[LDA] U₂Ir₂Sn (P4/mbm), neutral tin vacancy, 30 atoms per supercell: average DOS within approximately ±0.4 eV of the Fermi level = 2.393 states/eV per atom, spin polarization P close to the Fermi level = 25.32 %, net spin magnetic moment per cell = 6.694 Bohr magnetons, largest local spin magnetic moment μ_spin = 0.589 Bohr magnetons
[LDA] Sc2Fe3Ir (R-3m), neutral Ir-on-Fe antisite, 24-atom cell, from the pure elements (remark: doubtful: it includes the strain energy of another functional's geometry): formation energy E_f = -1.1 eV
[GAM] Ga₂Al₃As₃Sb₂ (I4̄m2): mh* (harmonic average over directions) = 0.153 m_0
[HSE06] Mg₄VO₅ (001) (I4/m), 6.4 Å thick film (remark: not the ground state): average nearest-neighbour interatomic distance = 2.086 Å, slab thickness between the outermost nuclei = 4.331 Å, shortest interatomic contact = 2.073 Å
[PBEsol] Lu₂ZrO₅, (001)-oriented film, ≈11-Å-thick layer with the outermost Lu substituted by La, indices in the ordered crystal's lattice basis: VBM depth below vacuum = 3.1 eV
[OFR2] Sc₅SiS₅ (C2/m): average DOS within approximately ±0.4 eV of the Fermi level = 0.224 states/eV per atom
[r2SCAN+D3(BJ)] Ta₃WS₆Se₂ (Imm2), neutral selenium vacancy, 24-atom host supercell, chemical potentials taken from the elemental phases: formation energy E_f = 2.2 eV
[r2SCAN-L] Nb₂RhAl₃ (P6₃/mmc), neutral aluminum vacancy, 36 atoms per supercell: average DOS within approximately ±0.4 eV of the Fermi level = 0.678 states/eV per atom
[r²SCAN] stannite Cu₂HgGeS₄ (I4̄2m), vanadium-on-germanium substitution, 1 out of 4: net spin magnetic moment per cell = 0.999 Bohr magnetons, largest local spin magnetic moment μ_spin = 1.252 Bohr magnetons
[HSE06] Ag2SiS3 (P21/c), Se substituting for S (site 3 of 3), 1 in 12: energy of substitution = 0.2 eV
[PBEsol] L12 FePd3 (Pm-3m), Mn substituting for Pd, 1 in 24: energy of substitution = 0.2 eV
[PBEsol] Mo₂CSi (112̄0) (P6̄m2), 8.9 Å thick film: average DOS within approximately ±0.2 eV of the Fermi level = 0.535 states/eV per atom